DFT results

tetragonal BaMgZrSe4 (P4/nbm) by DFT (PBEsol) => hole effective mass (harmonic mean over directions) 0.799 mₑ, Voigt–Reuss–Hill shear modulus 11.69 GPa, Young's modulus (Voigt–Reuss–Hill average) 30.39 GPa, elastic constant C11 48.89 GPa, elastic constant C12 8.30 GPa
tetragonal Zr2HfGeO8 (I-4) by LAK (remark: doubtful: it includes the strain energy of another functional's geometry) => ΔEf -3.38 eV atom⁻¹